DFT results

Calculations on the D0a AlCu$_3$ (001) surface (2 Cu termination above CuAl) with r²SCAN yield an azimuthally averaged tensile surface stress of 1.1 N/m.
Calculations on the (001) surface of Cs2CoO3 (Cmce) (ending in half a plane of O over Co, from the bulk band edges) with r2SCAN+U yield an IP of 4.54 eV.
With r²SCAN, we obtain for the (110) face of tetragonal Ce$_5$Tl$_3$ intermetallic (I4/mcm) (half a plane of Tl termination above 2 Ce) a sphere-integrated magnetisation of the outermost cerium atoms of 1.40 μ_B.
With RPA+ on r2SCAN's orbitals, we obtain for $\mathrm{Ni_{i}}$ diffusion in zinc-blende ZnS (neutral) (remark: this method missed its lab check) a migration barrier in all three dimensions of 0.73 eV.